First-principles data

Compound, System, Functional, Remark, Result
pristine am-InGaZnO4 surface, "C atom (bonded to 3 H and Si; one of 3 alike) of intact adsorbed SiMe3Cl, adsorbate coverage of 0.86 per nm²", r2SCAN ΔSCF on r2SCAN+rVV10 geometries, "its lab check passed, but had no case like this; one small patch, and a learned potential made the glass; at best metastable, as a reacted form is lower", "core-level C 1s binding energy (from the vacuum level of the adsorbate-free surface, calibrated to one measured line) 290.20 eV"
low quartz (silica), "B_Si-Sn_Si, in the q = -1 charge state", r2SCAN meta-GGA, such values missed their lab check, initial-state O 1s binding-energy shift from the perfect crystal (one atom 3.1 Å from the defect's centre) -1.01 eV; initial-state Si 2p binding-energy shift from the perfect crystal (one atom 3.2 Å from the defect's centre) -1.00 eV; initial-state Si 2p binding-energy shift from the perfect crystal (one atom 3.5 Å from the defect's centre) -1.08 eV; initial-state Si 2p binding-energy shift from the perfect crystal (one atom 3.7 Å from the defect's centre) -0.91 eV; initial-state Si 2p binding-energy shift from the perfect crystal (one atom 3.8 Å from the defect's centre) -1.18 eV; initial-state Si 2p binding-energy shift from the perfect crystal (one atom 4.1 Å from the defect's centre) -0.85 eV
Zn cluster with 5 atoms on Ru(0001), "most stable structure located, not reacted with the substrate", r2SCAN+rVV10, "this method missed its lab check; a larger cell may hold a lower, longer shape", energy per atom relative to the bulk metal -0.50 eV; binding energy per atom against free atoms (positive if bound) 2.19 eV; energy to split into adsorbed clusters of 3 and 2 atoms 0.38 eV